Simulation summary

Crystal; Symmetry; System; Method; Interstitial carbon binding energy [eV]; Volume occupied by a single inserted C atom [Å3]; net spin moment change of the simulation cell after inserting one carbon atom [Bohr magnetons]
titanium zinc nitride Ti2ZnN; Cmcm; interstitial C atom (C_i); r2SCAN; 0.40; 3.6; 0.00